First-principles data

tetragonal lithium aluminum disulfide [I-42d] by r2SCAN → mean atomic volume 19.7 Å3/atom